Simulation summary

Task: estimate the PBE+D3(BJ) result for a free-standing 2D crystal of monoclinic SnSSe in Cm (2-layer stack) (remark: doubtful).
Answer: electron affinity (EA) 5.19 eV

Q: What does DFT (PBE) give for the (111) surface of Pd in Fm-3m (11.4 Å film)?
A: The mean nearest-neighbor separation is 2.785 Å, the height difference between the highest and lowest nuclei in the film is 9.106 Å and the min. internuclear distance is 2.781 Å.